First-principles data

With rev-vdW-DF2, we obtain for the surface reaction CH2C(C)C(C)CH2O* + O* ⟶ CH2C(C)C(C)CHO* + OH* on the Ru(0001) slab a C-H distance in the transition state (breaking bond) of 1.35 Å, a H-O distance in the transition state (forming bond) of 1.28 Å, a magnitude of the transition state's imaginary frequency (rigid slab) of 1477 cm-1, a net Bader charge on the adsorbate in the transition state of -2.08 e and a zero-point correction to the forward barrier of -0.17 eV.
With rev-vdW-DF2, we obtain for CH4* dissociation to CH3* + H* on the CoSi2(110) surface exposing both Co and Si a C-H distance in the transition state (breaking bond) of 1.66 Å, a magnitude of the transition state's imaginary frequency (rigid slab) of 846 cm-1, a net Bader charge on the adsorbate in the transition state of -0.28 e and a zero-point correction to the forward barrier of -0.10 eV.
With rev-vdW-DF2, we obtain for the reaction Rh(CH2CHCHCH2)(Cp)* → Rh(CH2CHCCH2)(Cp)* + H* on Rh(211) a C-H distance in the transition state (breaking bond) of 1.52 Å, a magnitude of the transition state's imaginary frequency (rigid slab) of 715 cm-1, a net Bader charge on the adsorbate in the transition state of -0.29 e and a zero-point correction to the forward barrier of -0.17 eV.
With rev-vdW-DF2, we obtain for CH3CHCH2* dissociation to CH3CHCH* + H* on Ni-terminated δ-Ni2Si(100) (cell axes ordered b < a < c) a C-H distance in the transition state (breaking bond) of 1.86 Å, a magnitude of the transition state's imaginary frequency (rigid slab) of 453 cm-1, a net Bader charge on the adsorbate in the transition state of -0.30 e and a zero-point correction to the forward barrier of -0.16 eV.
With rev-vdW-DF2, we obtain for HCHO* → HCO* + H* on the Al-terminated Al3Ta(110) surface a C-H distance in the transition state (breaking bond) of 1.85 Å, a magnitude of the transition state's imaginary frequency (rigid slab) of 163 cm-1, a net Bader charge on the adsorbate in the transition state of -1.49 e and a zero-point correction to the forward barrier of -0.18 eV.
With rev-vdW-DF2, we obtain for the reaction CHNH2* → CNH2* + H* on Si-terminated tetragonal WSi2(112) a C-H distance in the transition state (breaking bond) of 1.58 Å, a magnitude of the transition state's imaginary frequency (rigid slab) of 712 cm-1, a net Bader charge on the adsorbate in the transition state of -1.40 e and a zero-point correction to the forward barrier of -0.15 eV.
Calculations on the elementary step CHOH* + * → COH* + H* on Mo(321) with rev-vdW-DF2 yield a C-H distance in the transition state (breaking bond) of 1.41 Å, a magnitude of the transition state's imaginary frequency (rigid slab) of 570 cm-1, a net Bader charge on the adsorbate in the transition state of -1.01 e and a zero-point correction to the forward barrier of -0.14 eV.
Calculations on the reaction CH3C(O)NCH2* + O* → CH3C(O)NCH* + OH* on Cu(111) with rev-vdW-DF2 yield a C-H distance in the transition state (breaking bond) of 1.37 Å, a H-O distance in the transition state (forming bond) of 1.26 Å, a magnitude of the transition state's imaginary frequency (rigid slab) of 1458 cm-1, a net Bader charge on the adsorbate in the transition state of -1.37 e and a zero-point correction to the forward barrier of -0.16 eV.
With rev-vdW-DF2, we obtain for the breakup of surface-bound CH3C into surface-bound CH2C and H fragments on (021)-oriented, Si-terminated C49 TiSi2 (crystal axes chosen so that a < c < b) a C-H distance in the transition state (breaking bond) of 1.48 Å, a magnitude of the transition state's imaginary frequency (rigid slab) of 821 cm-1, a net Bader charge on the adsorbate in the transition state of -1.50 e and a zero-point correction to the forward barrier of -0.14 eV.
With rev-vdW-DF2, we obtain for CHCHCH* dissociation to CHCHC* + H* on the TiN(100) surface exposing both N and Ti a C-H distance in the transition state (breaking bond) of 1.54 Å, a magnitude of the transition state's imaginary frequency (rigid slab) of 1144 cm-1, a net Bader charge on the adsorbate in the transition state of -0.46 e and a zero-point correction to the forward barrier of -0.09 eV.
Calculations on the elementary step CH3N* + * → CH2N* + H* on Ni(111) with rev-vdW-DF2 yield a C-H distance in the transition state (breaking bond) of 1.50 Å, a magnitude of the transition state's imaginary frequency (rigid slab) of 937 cm-1, a net Bader charge on the adsorbate in the transition state of -0.58 e and a zero-point correction to the forward barrier of -0.15 eV.
With rev-vdW-DF2, we obtain for the Langmuir–Hinshelwood step cyclo[C(CH)CHCHCHCH](a) + O(a) → cyclo[C(C)CHCHCHCH](a) + OH(a) over Ir(211) a C-H distance in the transition state (breaking bond) of 1.45 Å, a H-O distance in the transition state (forming bond) of 1.22 Å, a magnitude of the transition state's imaginary frequency (rigid slab) of 1525 cm-1, a net Bader charge on the adsorbate in the transition state of -0.97 e and a zero-point correction to the forward barrier of -0.17 eV.
Calculations on CH3CH* → CH2CH* + H* on the Al-terminated Al3Ti(110) surface with rev-vdW-DF2 yield a C-H distance in the transition state (breaking bond) of 1.81 Å, a magnitude of the transition state's imaginary frequency (rigid slab) of 317 cm-1, a net Bader charge on the adsorbate in the transition state of -2.11 e and a zero-point correction to the forward barrier of -0.16 eV.
Calculations on the reaction cyclo[CH2CH2CH2CH2CH2CH]* → cyclo[CH2CH2CH2CH2CHCH]* + H* on Mo/N-terminated β-Mo2N(001) with rev-vdW-DF2 yield a C-H distance in the transition state (breaking bond) of 1.60 Å, a magnitude of the transition state's imaginary frequency (rigid slab) of 805 cm-1, a net Bader charge on the adsorbate in the transition state of -0.44 e and a zero-point correction to the forward barrier of -0.11 eV.
With rev-vdW-DF2, we obtain for CH3CH(CH2)CH3* dissociation to CH3C(CH2)CH3* + H* on the CoAl(110) surface exposing both Al and Co a C-H distance in the transition state (breaking bond) of 1.47 Å, a magnitude of the transition state's imaginary frequency (rigid slab) of 714 cm-1, a net Bader charge on the adsorbate in the transition state of -0.60 e and a zero-point correction to the forward barrier of -0.11 eV.
With rev-vdW-DF2, we obtain for the reaction CH3CHCH* → CH2CHCH* + H* on Si-terminated TaSi2(10-12) a C-H distance in the transition state (breaking bond) of 1.68 Å, a magnitude of the transition state's imaginary frequency (rigid slab) of 775 cm-1, a net Bader charge on the adsorbate in the transition state of -1.23 e and a zero-point correction to the forward barrier of -0.17 eV.
With rev-vdW-DF2, we obtain for the step c-[C(CH2)CHCHCHCH](ad) → c-[C(CH)CHCHCHCH](ad) + H(ad) on the Si-terminated (011) facet of PtSi (b < a < c) a C-H distance in the transition state (breaking bond) of 1.79 Å, a magnitude of the transition state's imaginary frequency (rigid slab) of 895 cm-1, a net Bader charge on the adsorbate in the transition state of -1.18 e and a zero-point correction to the forward barrier of -0.22 eV.
Calculations on the reaction cyclo[C(CCH3)CCCHCH]* → cyclo[C(CCH2)CCCHCH]* + H* on Ni/Si-terminated NiSi(111) with rev-vdW-DF2 yield a C-H distance in the transition state (breaking bond) of 1.60 Å, a magnitude of the transition state's imaginary frequency (rigid slab) of 944 cm-1, a net Bader charge on the adsorbate in the transition state of -2.81 e and a zero-point correction to the forward barrier of -0.15 eV.
Calculations on the reaction Cu(dmap)2* → Cu(CH3N(CH3)CH2CH(CH2)O)(dmap)* + H* on Al-terminated θ-CuAl2(001) precovered with 1.1 dmap per nm² (1.83 nm² cell, dmap: 1-dimethylamino-2-propoxide) with rev-vdW-DF2 (remark: the surface itself rearranges) yield a C-H distance in the transition state (breaking bond) of 1.58 Å, a magnitude of the transition state's imaginary frequency (rigid slab) of 1303 cm-1, a net Bader charge on the adsorbate in the transition state of -3.03 e and a zero-point correction to the forward barrier of -0.22 eV.
Calculations on the reaction CH2C(CH2)C(CH2)CH2* → CH2C(CH)C(CH2)CH2* + H* on Ru/Si-terminated CsCl-type RuSi(110) with rev-vdW-DF2 yield a C-H distance in the transition state (breaking bond) of 1.70 Å, a magnitude of the transition state's imaginary frequency (rigid slab) of 793 cm-1, a net Bader charge on the adsorbate in the transition state of -1.49 e and a zero-point correction to the forward barrier of -0.11 eV.
Calculations on the reaction CH3NCH2* → CH3NCH* + H* on Hf/N-terminated HfN(100) with rev-vdW-DF2 (remark: the program warned about an electronic state) yield a C-H distance in the transition state (breaking bond) of 1.69 Å, a magnitude of the transition state's imaginary frequency (rigid slab) of 679 cm-1, a net Bader charge on the adsorbate in the transition state of -1.14 e and a zero-point correction to the forward barrier of -0.13 eV.
Calculations on the reaction CH3CCH2* → CH2CCH2* + H* on Al-terminated RuAl(100) with rev-vdW-DF2 yield a C-H distance in the transition state (breaking bond) of 1.65 Å, a magnitude of the transition state's imaginary frequency (rigid slab) of 985 cm-1, a net Bader charge on the adsorbate in the transition state of -1.81 e and a zero-point correction to the forward barrier of -0.19 eV.
With rev-vdW-DF2, we obtain for the reaction Mo(C6H6)* → Mo(cyclo[CCHCHCHCHCH])* + H* on Si-terminated tetragonal MoSi2(112) a C-H distance in the transition state (breaking bond) of 1.84 Å, a magnitude of the transition state's imaginary frequency (rigid slab) of 762 cm-1, a net Bader charge on the adsorbate in the transition state of -0.26 e and a zero-point correction to the forward barrier of -0.20 eV.
With rev-vdW-DF2, we obtain for CH3C* dissociation to CH2C* + H* on the Al3Sc(111) surface exposing both Al and Sc a C-H distance in the transition state (breaking bond) of 1.71 Å, a magnitude of the transition state's imaginary frequency (rigid slab) of 1015 cm-1, a net Bader charge on the adsorbate in the transition state of -1.98 e and a zero-point correction to the forward barrier of -0.15 eV.
With rev-vdW-DF2, we obtain for CH2NH* → CHNH* + H* on the Si-terminated Mo5Si3(110) surface a C-H distance in the transition state (breaking bond) of 1.67 Å, a magnitude of the transition state's imaginary frequency (rigid slab) of 592 cm-1, a net Bader charge on the adsorbate in the transition state of -1.11 e and a zero-point correction to the forward barrier of -0.15 eV.
Calculations on the elementary step CH2C(C)NH2* + * → CHC(C)NH2* + H* on Co(0001) with rev-vdW-DF2 yield a C-H distance in the transition state (breaking bond) of 1.65 Å, a magnitude of the transition state's imaginary frequency (rigid slab) of 825 cm-1, a net Bader charge on the adsorbate in the transition state of -0.78 e and a zero-point correction to the forward barrier of -0.14 eV.